According to LDA, Pt substituting for Si in orthorhombic BeSiN2 [Pna21] (1 in 8) has a theoretical widest gap near the Fermi level of 2.753 eV and a theoretical gap between filled and empty levels of 0.370 eV.
At the SOGGA11-X level, Ca₆SeTe₅ [C2/m] shows a theoretical widest gap near the Fermi level of 4.163 eV and a theoretical gap between filled and empty levels of 4.163 eV.
At the r2SCAN+SOC level, CsRb2Ag3Bi2 [R-3m] shows a theoretical widest gap near the Fermi level of 1.163 eV and a theoretical gap between filled and empty levels of 1.163 eV.
According to HSE12, AuLiS₂ [C2/m] has a theoretical widest gap near the Fermi level of 0.677 eV and a theoretical gap between filled and empty levels of 0.532 eV.
According to HSE, a neutral Hᵢ center in BaCuScTe₃ [Cmcm] (36-site supercell) has a theoretical widest gap near the Fermi level of 0.815 eV and a theoretical gap between filled and empty levels of 0.000 eV.
According to DD-RSH-CAM, Sc3IrO6 [R-3] has a theoretical widest gap near the Fermi level of 5.236 eV and a theoretical gap between filled and empty levels of 5.236 eV.
According to LDA, a neutral I_Cl center in Cl₂IK [R3̄m] (28-site supercell) has a theoretical widest gap near the Fermi level of 1.753 eV and a theoretical gap between filled and empty levels of 1.753 eV.
At the r2SCANh level, Co₂NiRb₂S₄ [Fmmm] shows a theoretical widest gap near the Fermi level of 1.286 eV, a theoretical gap between filled and empty levels of 1.286 eV and a largest spin moment on one atom of 1.070 μB.
At the HSE level, a Rh_Nb center in ferroelectric LiNbO₃ [R3c] (substituted fraction x = 1/8) shows a theoretical widest gap near the Fermi level of 1.485 eV, a theoretical gap between filled and empty levels of 1.437 eV, a net spin moment of the cell of 2 μB and a largest spin moment on one atom of 1.101 μB. In experiments on undoped LiNbO3 (R3c), the band gap is 4.0 eV (approximate).
At the GW (G0W0@r2SCAN) level, a neutral V_In center in Cs₂F₅In [P4/mmm] (32-site supercell) shows a theoretical widest gap near the Fermi level of 5.213 eV and a theoretical gap between filled and empty levels of 2.357 eV.
According to r²SCAN, Pd substituting for Zn in ZnTe [P6422] (1 in 12) has a theoretical widest gap near the Fermi level of 0.376 eV and a theoretical gap between filled and empty levels of 0.000 eV. As measured, undoped ZnTe (zincblende, F-43m) has a band gap of 2.28 eV (300 K).
According to RS-DDH, Sr4Al6O12S [I-43m] has a theoretical widest gap near the Fermi level of 6.055 eV and a theoretical gap between filled and empty levels of 6.055 eV.